{"compound": "inverse spinel NiFe₂O₄", "space_group": "No. 74", "system": "temperature: 300, mass of: Ni, mass: 184.0", "method": "Boltzmann equation in r2SCAN+U, with Ni's mass set to 184", "remark": "without scattering by spins", "lattice thermal conductivity along the b axis at 300 K (BTE, r2SCAN+U) with the atomic mass of one element modified [W/m-K]": 21.60, "c-axis lattice thermal conductivity at 300 K from the Boltzmann transport equation in r2SCAN+U with the atomic mass of one element modified [W/m-K]": 20.06}
{"compound": "Fe₂SiO₄ olivine", "system": "temperature: 300, mass of: Fe, mass: 24.3", "method": "Boltzmann equation in r2SCAN+U, with Fe's mass set to 24.3", "remark": "without scattering by spins", "lattice thermal conductivity along the b axis at 300 K (BTE, r2SCAN+U) with the atomic mass of one element modified [W/m-K]": 6.51, "c-axis lattice thermal conductivity at 300 K from the Boltzmann transport equation in r2SCAN+U with the atomic mass of one element modified [W/m-K]": 5.60}
{"compound": "SrMn₂O(PO₄)₂", "space_group": "No. 5", "system": "temperature: 300, mass of: Sr, mass: 226.0", "method": "Boltzmann equation in r2SCAN+U, with Sr's mass set to 226", "remark": "without scattering by spins", "lattice thermal conductivity along the b axis at 300 K (BTE, r2SCAN+U) with the atomic mass of one element modified [W/m-K]": 1.95, "c-axis lattice thermal conductivity at 300 K from the Boltzmann transport equation in r2SCAN+U with the atomic mass of one element modified [W/m-K]": 1.10}
{"compound": "inverse trirutile Cr₂WO₆", "system": "temperature: 300, grain: 50, mass of: W, mass: 52.0", "method": "Boltzmann equation in r2SCAN+U, with W's mass set to 52", "remark": "without scattering by spins", "lattice thermal conductivity along the b axis at 300 K (BTE, r2SCAN+U) with the atomic mass of one element modified [W/m-K]": 33.48, "c-axis lattice thermal conductivity at 300 K from the Boltzmann transport equation in r2SCAN+U with the atomic mass of one element modified [W/m-K]": 39.28, "average lattice thermal conductivity for a grain size of 50 nm at 300 K (BTE, r2SCAN+U, atomic mass of one element changed) [W/m-K]": 14.77}
{"compound": "Mg2VO3", "space_group": "P-3m1", "system": "temperature: 300, grain: 50, mass of: V, mass: 24.3", "method": "Boltzmann equation in r2SCAN+U, with V's mass set to 24.3", "remark": "without scattering by spins", "lattice thermal conductivity along the b axis at 300 K (BTE, r2SCAN+U) with the atomic mass of one element modified [W/m-K]": 41.58, "c-axis lattice thermal conductivity at 300 K from the Boltzmann transport equation in r2SCAN+U with the atomic mass of one element modified [W/m-K]": 43.76, "average lattice thermal conductivity for a grain size of 50 nm at 300 K (BTE, r2SCAN+U, atomic mass of one element changed) [W/m-K]": 23.90}
{"compound": "Pt₄V₂O₉", "space_group": "No. 15", "system": "temperature: 300, grain: 20, mass of: Pt, mass: 58.7", "method": "Boltzmann equation in r2SCAN+U, with Pt's mass set to 58.7", "remark": "without scattering by spins", "lattice thermal conductivity along the b axis at 300 K (BTE, r2SCAN+U) with the atomic mass of one element modified [W/m-K]": 5.40, "c-axis lattice thermal conductivity at 300 K from the Boltzmann transport equation in r2SCAN+U with the atomic mass of one element modified [W/m-K]": 7.24, "average lattice thermal conductivity for a grain size of 20 nm at 300 K (BTE, r2SCAN+U, atomic mass of one element changed) [W/m-K]": 2.70}
{"compound": "CaV₂O₅", "space_group": "No. 59", "system": "temperature: 300, mass of: Ca, mass: 20.0", "method": "Boltzmann equation in r2SCAN+U, with Ca's mass set to 20", "remark": "without scattering by spins", "lattice thermal conductivity along the b axis at 300 K (BTE, r2SCAN+U) with the atomic mass of one element modified [W/m-K]": 9.19, "c-axis lattice thermal conductivity at 300 K from the Boltzmann transport equation in r2SCAN+U with the atomic mass of one element modified [W/m-K]": 4.74}
{"compound": "Ni₃(AsO₄)₂", "space_group": "No. 64", "system": "temperature: 300, grain: 50, mass of: Ni, mass: 138.9", "method": "Boltzmann equation in r2SCAN+U, with Ni's mass set to 138.9", "remark": "without scattering by spins", "lattice thermal conductivity along the b axis at 300 K (BTE, r2SCAN+U) with the atomic mass of one element modified [W/m-K]": 11.21, "c-axis lattice thermal conductivity at 300 K from the Boltzmann transport equation in r2SCAN+U with the atomic mass of one element modified [W/m-K]": 13.82, "average lattice thermal conductivity for a grain size of 50 nm at 300 K (BTE, r2SCAN+U, atomic mass of one element changed) [W/m-K]": 4.28}
{"compound": "VO", "space_group": "No. 59", "system": "temperature: 300, mass of: O, mass: 162.0", "method": "Boltzmann equation in r2SCAN+U, with O's mass set to 162", "remark": "without scattering by spins", "lattice thermal conductivity along the b axis at 300 K (BTE, r2SCAN+U) with the atomic mass of one element modified [W/m-K]": 28.21, "c-axis lattice thermal conductivity at 300 K from the Boltzmann transport equation in r2SCAN+U with the atomic mass of one element modified [W/m-K]": 25.16}
{"compound": "CaMg₃₀VO₃₂", "space_group": "No. 123", "system": "temperature: 300, mass of: Ca, mass: 92.9", "method": "Boltzmann equation in r2SCAN+U, with Ca's mass set to 92.9", "remark": "without scattering by spins", "lattice thermal conductivity along the b axis at 300 K (BTE, r2SCAN+U) with the atomic mass of one element modified [W/m-K]": 24.09, "c-axis lattice thermal conductivity at 300 K from the Boltzmann transport equation in r2SCAN+U with the atomic mass of one element modified [W/m-K]": 23.64}
{"compound": "BiMg₂MnO₆", "space_group": "No. 1", "system": "temperature: 300, mass of: Bi, mass: 121.8", "method": "Boltzmann equation in r2SCAN+U, with Bi's mass set to 121.8", "remark": "without scattering by spins", "lattice thermal conductivity along the b axis at 300 K (BTE, r2SCAN+U) with the atomic mass of one element modified [W/m-K]": 8.68, "c-axis lattice thermal conductivity at 300 K from the Boltzmann transport equation in r2SCAN+U with the atomic mass of one element modified [W/m-K]": 9.82}
{"compound": "MgFeCrO₄", "space_group": "No. 91", "system": "temperature: 300, mass of: Mg, mass: 52.0", "method": "Boltzmann equation in r2SCAN+U, with Mg's mass set to 52", "remark": "without scattering by spins", "lattice thermal conductivity along the b axis at 300 K (BTE, r2SCAN+U) with the atomic mass of one element modified [W/m-K]": 28.26, "c-axis lattice thermal conductivity at 300 K from the Boltzmann transport equation in r2SCAN+U with the atomic mass of one element modified [W/m-K]": 30.25}
{"compound": "Mg4VO5", "space_group": "C2/m", "system": "temperature: 300, mass of: V, mass: 24.3", "method": "Boltzmann equation in r2SCAN+U, with V's mass set to 24.3", "remark": "without scattering by spins", "lattice thermal conductivity along the b axis at 300 K (BTE, r2SCAN+U) with the atomic mass of one element modified [W/m-K]": 39.65, "c-axis lattice thermal conductivity at 300 K from the Boltzmann transport equation in r2SCAN+U with the atomic mass of one element modified [W/m-K]": 32.13}
{"compound": "GaCrTeO₆", "space_group": "No. 102", "system": "temperature: 300, mass of: Te, mass: 179.0", "method": "Boltzmann equation in r2SCAN+U, with Te's mass set to 179", "remark": "without scattering by spins", "lattice thermal conductivity along the b axis at 300 K (BTE, r2SCAN+U) with the atomic mass of one element modified [W/m-K]": 23.64, "c-axis lattice thermal conductivity at 300 K from the Boltzmann transport equation in r2SCAN+U with the atomic mass of one element modified [W/m-K]": 26.52}
{"compound": "Bi₂FeGaO₆", "space_group": "No. 1", "system": "temperature: 300, mass of: Bi, mass: 70.0", "method": "Boltzmann equation in r2SCAN+U, with Bi's mass set to 70", "remark": "without scattering by spins", "lattice thermal conductivity along the b axis at 300 K (BTE, r2SCAN+U) with the atomic mass of one element modified [W/m-K]": 2.31, "c-axis lattice thermal conductivity at 300 K from the Boltzmann transport equation in r2SCAN+U with the atomic mass of one element modified [W/m-K]": 2.25}